{"compound": "monoclinic P21/c ZrO2 doped with 6.25% Sn on the cation sites", "system": "clamped to the polar phase's (111) plane at +2% biaxial strain, in its own lowest orientation, one quasi-random Zr30Sn2O64 cell", "method": "r2SCAN+rVV10", "remark": "not checked against measurements", "mean static dielectric constant at fixed strain": 20.9, "clamped out-of-plane static dielectric constant, long axis tilted ~55° and 2-fold axis ~55° from the film normal, the normal lying within the obtuse angle": 21.5, "direction-averaged optical permittivity": 5.01, "minimum principal value of the static relative permittivity tensor at fixed strain": 17.9, "median principal value of the static relative permittivity tensor, constant strain": 21.8, "largest principal static dielectric constant at fixed strain": 22.9}
{"compound": "monoclinic (P21/c) Hf0.5Zr0.5O2 with Y on 6.25% of the cation sites and W on 3.12% of the cation sites", "system": "stress-free, one quasi-random Zr15Hf14Y2WO64 cell", "method": "r2SCAN", "mean static dielectric constant at fixed strain": 19.6, "minimum principal value of the static relative permittivity tensor at fixed strain": 15.9, "median principal value of the static relative permittivity tensor, constant strain": 20.4, "largest principal static dielectric constant at fixed strain": 22.4}
{"compound": "N-doped tetragonal (P42/nmc) HfO2 with N on 3.12% of anion sites and charge-compensating O vacancies on 1.56% of O sites", "system": "clamped to the polar phase's (001) plane at 0% biaxial strain, in its own lowest orientation, Hf32O61N2 cell", "method": "r2SCAN+rVV10", "remark": "this method missed its lab check; the tetragonal cell is distorted, and is tetragonal only on average", "mean static dielectric constant at fixed strain": 28.0, "static εzz at fixed strain, z along the film normal and the fourfold axis normal to z": 29.3, "minimum principal value of the static relative permittivity tensor at fixed strain": 19.7, "median principal value of the static relative permittivity tensor, constant strain": 29.1, "largest principal static dielectric constant at fixed strain": 35.2}
{"compound": "perovskite GdScO3", "system": "(110) film at 0% biaxial strain, space group P-1, pseudocubic axes a ≤ b, single domain at 0 K and fixed strain", "method": "PBEsol", "remark": "not checked against measurements", "orientationally averaged static dielectric constant": 26.4, "static relative permittivity along the film normal": 28.3, "total (electronic + ionic) dielectric constant along a": 24.4, "b-axis static k value": 30.2, "c-axis static κ": 24.5}